{"compound": "Pb2Se11", "space_group": "P1, No. 1", "method": "HSE06", "calculated smallest direct gap [eV]": 1.51, "calculated band-gap energy (incl. SOC) [eV]": 1.16}
{"compound": "Ba2PN3", "space_group": "Cmce, No. 64", "method": "HSE06", "calculated smallest direct gap [eV]": 2.49}
{"compound": "KW2SbO8", "space_group": "P-1, No. 2", "method": "r²SCAN", "calculated smallest direct gap [eV]": 3.82, "calculated band-gap energy (incl. SOC) [eV]": 3.64}
{"compound": "InGaSe2", "space_group": "P-6m2, No. 187", "method": "HSE06", "calculated smallest direct gap [eV]": 1.39}
{"compound": "PtHfO4", "space_group": "P2/m, No. 10", "method": "HSE06", "calculated smallest direct gap [eV]": 3.54}
{"compound": "double perovskite La2MgHfO6", "method": "HSE06", "calculated smallest direct gap [eV]": 6.19, "calculated band-gap energy (incl. SOC) [eV]": 6.18, "ρ [g cm⁻³]": 7.29, "energy relative to competing phases [meV per atom]": 14}
{"compound": "β-dialuminium titanium pentaoxide", "method": "HSE06", "calculated smallest direct gap [eV]": 5.01}
{"compound": "TlGa3O6", "space_group": "Cm, No. 8", "method": "HSE06", "calculated smallest direct gap [eV]": 2.67, "calculated band-gap energy (incl. SOC) [eV]": 2.66, "ρ [g cm⁻³]": 7.17, "energy relative to competing phases [meV per atom]": 56}
{"compound": "Mo2SiTeSe5", "space_group": "P2, No. 3", "method": "HSE06", "calculated smallest direct gap [eV]": 1.79, "calculated band-gap energy (incl. SOC) [eV]": 1.61}
{"compound": "K2AgAlAs2", "space_group": "Ibam, No. 72", "method": "HSE06", "calculated smallest direct gap [eV]": 1.98, "ρ [g cm⁻³]": 3.61, "energy relative to competing phases [meV per atom]": 30}
{"compound": "YIn2Ga3O9", "space_group": "P6_3cm, No. 185", "method": "HSE06", "calculated smallest direct gap [eV]": 3.79, "calculated band-gap energy (incl. SOC) [eV]": 3.72}
{"compound": "TlPbTa3O7(TeO3)F2", "space_group": "P2_12_12_1, No. 19", "method": "HSE06", "calculated smallest direct gap [eV]": 4.75}